r2SCAN+rVV10 on rescaled r2SCAN geometries run on Ni3Al in Pm-3m, Br trapped at a vacancy of Al, Br next to 12 Ni, including the vacancy's formation, Br taken from Br2 gas, removed Al referred to the pure element (remark: not checked against measurements; run without spin, though r2SCAN would give the crystal moments) finished: solution energy E_sol excluding zero-point energy = 4.13 eV, solution energy E_sol with r²SCAN ZPE = 4.13 eV
r²SCAN run on TaSi2 in P6222, Y at the Si position, chemical-potential range limited by precipitation of the pure elements or by vacancies forming spontaneously, without other compounds as competing phases (remark: not checked against measurements) finished: dissolution energy of Y from bulk Y (Ta-rich) = 2.51 eV, dissolution energy of Y from bulk Y (Si-rich) = 3.20 eV
rev-vdW-DF2 on r2SCAN+rVV10 geometries run on amorphous phase of GeS2, one HF molecule, at the minimum-energy site of one simulation cell, centre 2.52 Å from the closest atom of the guest-free glass, closest contact H···S = 1.92 Å (remark: not checked against measurements; a learned potential made the glass) finished: incorporation energy relative to the isolated gas species (negative if bound) = -0.58 eV
PBEsol on r2SCAN geometries run on TiTaN2 in I41/amd, vanadium at the Ti position, ordered alloy (remark: not checked against measurements) finished: dissolution energy of V with elemental bulk V and Ti as reference states = 1.76 eV
r²SCAN run on TiSi2 in Cmcm, I trapped at a vacancy of Si, the lowest of the inequivalent Si sites, I next to 4 Ti and 8 Si, including the vacancy's formation, I taken from I2 gas, removed Si referred to the pure element (remark: not checked against measurements) finished: solution energy E_sol excluding zero-point energy = 4.23 eV, E_sol (with ZPE) = 4.26 eV
DD-PBE0 on r2SCAN geometries run on amorphous MgAl2O4 with one added Ir atom, charge state q = +1, electron chemical potential at midgap, average over the cells' most stable sites (remark: not checked against measurements; a learned potential made the glass) finished: solution energy relative to an isolated Ir atom = -3.03 eV
DD-PBE0 on r2SCAN geometries run on one extra Sn atom in amorphous SiC:H containing 42% H, charge state q = +2, electron chemical potential at midgap, average over the cells' most stable sites (remark: not checked against measurements; the glass is a bond-switching model) finished: solution energy relative to an isolated Sn atom = 1.63 eV
r2SCAN+rVV10 on rescaled r2SCAN geometries run on RhSi in Pnma, one I atom captured by the Si monovacancy, I neighboring 6 Rh and 4 Si, vacancy creation included, reference states: I2(g) for added I, elemental silicon for removed Si (remark: not checked against measurements) finished: solution energy E_sol excluding zero-point energy = 3.53 eV, solution energy E_sol with r²SCAN ZPE = 3.56 eV
RPBE on rescaled r2SCAN geometries run on WSi2 in I4/mmm, He trapped at a vacancy of W, He next to 10 Si and 4 W, including the vacancy's formation, He taken from He gas, removed W referred to the pure element (remark: not checked against measurements; vacancy energies converge slowly with the cell's size in this crystal) finished: solution energy E_sol excluding zero-point energy = 4.29 eV, solution energy E_sol with r²SCAN ZPE = 4.40 eV
r²SCAN run on an extra Au atom in amorphous Ru50Ti50, relaxed from the largest voids, mean over sites (remark: not checked against measurements; a learned potential made the glass) finished: insertion energy relative to bulk Au = 0.07 eV
r²SCAN run on RuTi in Pm-3m, K at the Ru position (remark: not checked against measurements) finished: dissolution energy of K with elemental bulk K and Ru as reference states = 7.91 eV
optB86b-vdW on r2SCAN geometries run on NbC in Fm-3m, Os at the C position, chemical-potential range limited by precipitation of the pure elements or by vacancies forming spontaneously, without other compounds as competing phases (remark: not checked against measurements) finished: dissolution energy of Os from bulk Os (Nb-rich) = 5.95 eV, dissolution energy of Os from bulk Os (C-rich) = 6.08 eV
optB86b-vdW on r2SCAN geometries run on WC in P-6m2, Au at the C position (remark: not checked against measurements) finished: dissolution energy of Au with bulk Au and diamond as reference states = 9.67 eV
r²SCAN run on TaC in Fm-3m, one He atom captured by the C monovacancy, He neighbors: 3 Ta + 3 C, incl. vacancy formation energy, μ(He) from He(g), μ(C) from elemental C (remark: not checked against measurements) finished: solution energy E_sol excluding zero-point energy = 4.44 eV, E_sol (with ZPE) = 4.52 eV
optB86b-vdW on r2SCAN geometries run on Ni3Si in Pm-3m, Pd at the Ni position (remark: not checked against measurements) finished: dissolution energy of Pd with elemental bulk Pd and Ni as reference states = 0.42 eV
r²SCAN run on IrO2 in P42/mnm, Sb at the O position (remark: not checked against measurements) finished: defect formation energy of dissolved Sb, chemical potentials set by bulk Sb and O2 = 7.53 eV